Within HSE06 on r2SCAN geometries, a Ga atom (bonded to 4 O; 2.59 Å from the defect) at an O vacancy (charge +2; the missing O was bonded to 1 Ga and 2 Zn; nearest metals Zn at 2.0 Å, Zn at 2.0 Å, Ga at 2.6 Å, Ga at 2.9 Å and In at 3.7 Å) in amorphous form of InGaZnO4 (remark: such values missed their lab check; a learned potential made the glass; includes a lasting rearrangement of the glass) is found to have a ⁷¹Ga NMR quadrupolar coupling parameter C_Q of 13.1 MHz.
Within r2SCAN on HSE06 geometries, Cr at the Si position (Cr_Si) in α-quartz silica (charge -2, spin 2, about C2 symmetry, nucleus: Si with 4 O at 1.55 to 1.65 Å, 3.12 Å from the atom with the most spin, mean of 2 alike) (remark: the isotropic part lacks core polarization) is found to have an isotropic HFCC of ²⁹Si of -3.76 MHz and an axial component b of the ²⁹Si hyperfine tensor (A∥ = a + 2b) of -0.54 MHz.